PBEsol run on B2 FeCo (space group Pm-3m) finished: phonon-limited resistivity at 300 K along the best direction = 2.45 μΩ cm, mean spin polarisation of a current that phonons alone scatter = 94 %, size of the mean spin polarisation of a current that phonons alone scatter = 94 %, largest spin polarisation along any direction of a current that phonons alone scatter = 94 %
r²SCAN+rVV10 run on As2Ba2Mg (space group Ibam) finished: magnetic moment = 0.00 μB/atom
r2SCAN run on BaHgIn (space group Imm2), (010) face finished: work function = 1.99 eV
derived from HSE06, and from the Bethe-Salpeter equation (on r²SCAN's bands, from G0W0's gap), with any spin-orbit correction run on orthorhombic perovskite praseodymium orthogallate finished: photon energy of the first bright exciton, with its try's spin-orbit shift = 5.95 eV
r²SCAN+rVV10 run on SbSe2 (space group P-3m1) finished: computed band gap = 0.00 eV
r2SCAN run on As2TeY3 (space group Immm) finished: volume = 26.2 Å³/atom
ensemble Monte Carlo (on r²SCAN's valleys corrected by HSE06) run on PbBiO2Br (space group I4mm) finished: electron mobility along the field by Monte Carlo = 110 cm²/(V s), mean energy of electrons at 100 kV/cm = 0.057 eV, mean velocity of electrons over their first 50 nm at 100 kV/cm = 0.79 10⁷ cm/s, drift velocity of electrons at 100 kV/cm = 0.82 10⁷ cm/s
r2SCAN run on K3O8V3 (space group P-3m1) finished: bulk modulus = 61 GPa
DD-RSH-CAM with spin-orbit coupling run on Ca2O8P2Sr (space group R-3m) finished: computed band gap = 9.48 eV
r2SCAN run on zinc-blende cadmium monosulfide (space group F-43m), (100) face finished: surface energy = 0.62 J/m2
r2SCAN run on SSc2Se2 (space group C2/m) finished: density = 4.02 g/cm³, energy above competing phases = 8 meV/atom, cohesive energy = 5.24 eV/atom
r²SCAN, for the best-conducting or the mean polarisation run on W7Zr (space group P4/mmm) (remark: above a zero of ε1 at 2.21 eV that is too damped to count) finished: energy of the lowest plasmon for the best-conducting or the mean polarisation = 15.45 eV
derived from displacements and Berry phases for the dielectric response (r²SCAN+U) run on ZnNiFe4O8 (space group F-43m) finished: mean frequency of the polar vibrations = 325 cm⁻¹
r²SCAN+rVV10 run on ScInSe3 (space group Cmc21) finished: density = 4.96 g/cm³, energy above competing phases = 29 meV/atom, cohesive energy = 4.29 eV/atom
Boltzmann equation in r²SCAN+U run on MnO6Sn2Zn (space group R3) finished: share of the lattice thermal conductivity that is tunnelling between modes at 300 K by the Boltzmann equation in r2SCAN+U = 5.11 %, mean width of the phonons, as a share of their frequency, at 300 K by the Boltzmann equation in r2SCAN+U = 2.25 %
r²SCAN+rVV10 run on As2PtTh2 (space group P63/mmc), (10-10) face finished: work function = 3.69 eV
r²SCAN with the coupling to phonons run on Sc4SiSe3 (space group I4/mmm) finished: Sommerfeld coefficient γ in r2SCAN, with any correction for spin-orbit coupling = 9.88 mJ/(mol K²)
r²SCAN, with independent particles run on trimanganese silicide (space group I4/mmm) finished: film's extinction coefficient k at 365 nm = 2.95, film's refractive index n at 365 nm = 2.95
r2SCAN run on Ga2LaMg3 (space group C2/m) finished: resistivity at 300 K = 37.2 μΩ cm
PBEsol run on MgPd5Te (space group P4/mmm) finished: shear modulus = 55 GPa, Young's modulus = 146 GPa
r2SCAN run on RuSm2 (space group Pnma) finished: bulk modulus = 68 GPa
r²SCAN's bands fitted to HSE06's (with spin-orbit coupling) run on As4BeMgSi2 (space group I-4) finished: band gap of the bands used, in HSE06 with spin-orbit coupling = 1.68 eV
r2SCAN run on monazite-type yttrium(III) phosphate finished: electronic permittivity by r2SCAN = 3.27
r2SCAN run on Cr8O21 (space group P-1), gap: own, wavelength: 612, thickness: 500 finished: computed height of the onset of absorption above the band gap = 0.06 eV, computed Kane energy of the transition across the least direct gap = 0.04 eV, refractive index at 612 nm = 2.90, birefringence at 612 nm = 0.502
r²SCAN, at 300 K with vibrations run on Cu13Pd3 (space group P4/mmm) finished: volume at 300 K with vibrations by r2SCAN = 12.33 Å³ per atom
r²SCAN+rVV10 run on Na2PtSe2 (space group Cmc21), (021) face finished: surface energy = 0.51 J/m2
HSE06 run on Ag2AlBSe4 (space group I-4) finished: magnetic moment = 0.00 μB/atom
r²SCAN+U run on manganese orthostannate (space group P4322) (remark: without scattering by spins) finished: lattice thermal conductivity along a at 300 K by the Boltzmann equation in r2SCAN+U = 10.06 W/(m K), lattice thermal conductivity along b at 300 K by the Boltzmann equation in r2SCAN+U = 10.06 W/(m K), lattice thermal conductivity along c at 300 K by the Boltzmann equation in r2SCAN+U = 10.87 W/(m K), lattice thermal conductivity in its best direction at 300 K by the Boltzmann equation in r2SCAN+U = 10.87 W/(m K), mean lattice thermal conductivity with one isotope of each element at 300 K by the Boltzmann equation in r2SCAN+U = 10.40 W/(m K)
r2SCAN run on KO6Te2Y (space group Pnma), (101) face finished: ionization potential = 5.55 eV
r2SCAN run on κ-Ga2O3 (space group Pna21) finished: largest coupling of a longitudinal thickness vibration = 2.0 %, largest longitudinal piezoelectric strain coefficient = 7.1 pC/N, largest longitudinal piezoelectric stress coefficient = 0.95 C/m², largest transverse coefficient e31,f of a clamped film = 0.85 C/m², largest longitudinal piezoelectric voltage coefficient = 42.5 mV m/N, largest harvesting figure e31,f²/ε = 4.5 GPa
r2SCAN run on Zr8O3N2 (space group C2/m), (101) surface finished: surface energy = 1.68 J/m2
HSE06 run on Cd2InNaS4 (space group Cm) finished: magnetic moment = 0.00 μB/atom